Calculated properties

r²SCAN run on Zn(AsF6)F (No. 74) finished: zinc phonon band centre = 177 cm⁻¹, arsenic phonon band centre = 348 cm⁻¹, fluorine phonon band centre = 343 cm⁻¹
r²SCAN+SOC run on orthorhombic CaZrO3 (No. 62), hole transport finished: Seebeck coefficient α for a doping density of 1e+18/cm³ at 300 K = 687 uV/K, Seebeck coefficient α for a doping density of 1e+19/cm³ at 300 K = 490 uV/K, Seebeck coefficient α for a doping density of 1e+20/cm³ at 300 K = 304 uV/K, Seebeck coefficient α for a doping density of 1e+21/cm³ at 300 K = 164 uV/K